DFT results

According to r²SCAN+rVV10, Cs2PbSn2Te4 (space group C2/m) has a calculated Eg (direct) of 1.065 eV.